We ran DFT (r2SCAN) on the point defect P_{O} (4-fold site) in copper tungsten oxide (Cu2WO5) (No. 12) (1-in-20 replacement) and found that its cell length a is 9.760 Å, its cell parameter along the b axis is 6.743 Å, its cell parameter along the c axis is 8.311 Å, its mean dopant-site bond length (CN = 4) is 2.203 Å and its volume change per atom is 7.109 %. When the Ta-Ru-Pt compound Ta5Ru6Pt (No. 71) is calculated with hybrid DFT (HSE06) (remark: doubtful: it includes the strain energy of another functional's geometry), the E_form is -0.57 eV/atom. We ran hybrid DFT (HSE06) on the Mo-Cr compound MoCr (No. 65) and found that its calculated energy band gap is 0.00 eV. We ran HSE12s on Mg2Sn2GeO8 (C2) (remark: doubtful) and found that its harmonic average of the effective mass of holes over crystal directions is 2.668 m_e. When the (100) GaB2As2Sb surface (No. 44) (film 7.1 angstroms in thickness) is calculated with DFT (PBEsol), the CBM depth below vacuum is 4.49 eV. We ran WC on a (111) slab of Zr-Sn compound Zr3Sn (No. 221) (film 15.3 angstroms in thickness) (remark: doubtful: it includes the strain energy of another functional's geometry) and found that its surface energy γ is 1.51 J/m^2. We ran DFT (PBEsol) on a (110) slab of silver palladium tin fluoride (Ag2PdSnF8) (No. 2) (film 3.7 angstroms in thickness) and found that its ionization potential is 6.39 eV. We ran DFT (r2SCAN) on a (001) film of Mg2Pd2Ga3 (about 12 Å thick (on the ordered crystal's own axes)) and found that its work function φ is 4.14 eV. When KHO (P21/c) is calculated with HSEsol, the calculated energy band gap is 5.48 eV. We ran DFT (r2SCAN) on the point defect Sb_{Te} (site 1 of 2) in Mg3Zn3Se4Te2 (No. 156) (1-in-6 replacement) (remark: doubtful: the moment doesn't fit the electron count, so bands are partly filled on this k-mesh) and found that its total spin magnetic moment of the cell is 0.556 μ_B and its maximum atom-resolved spin moment is 0.120 μ_B. We ran DFT (r2SCAN) on the point defect Hg_{Cd} (site 4 of 7) in Cd7SSe2Te4 (No. 8) (1-in-14 replacement) and found that its substitutional energy is 1.03 eV. When a (110) slab of Ti-Ta-In compound Ti5TaIn4 (No. 123) (film 8.3 angstroms in thickness) is calculated with hybrid DFT (HSE06), the work function φ is 4.34 eV. We ran r2SCAN+rVV10 on the point defect In_{Pd} in palladium tin fluoride (PdSnF6) (No. 163) (1-in-6 replacement) and found that its substitutional energy is -5.80 eV. We ran DFT (r2SCAN) on the (100) BiSb3Se6 surface (No. 11) (film 11.4 angstroms in thickness) and found that its ionization potential is 5.22 eV. We ran WC on a (0001) slab of tantalum aluminum silicide (TaAlSi) (No. 153) (film 13.5 angstroms in thickness) and found that its near-Fermi-level density of states (DOS, window half-width ≈ 0.2 eV) is 0.497 states/eV per atom. We ran MN12-SX on K3Ta2NbO9 (Cmmm) and found that its calculated maximum gap around the Fermi energy is 3.494 eV and its calculated energy gap between occupied and unoccupied states is 3.494 eV.